DFT results

We ran HISS on ZnCdAl4O8 (space group C2/m) and found that its bulk modulus is 220 GPa. We ran GGA-PBEsol on tetragonal Rb2PoBr6 (space group I4/m) and found that its energy of formation is -1.26 eV per atom.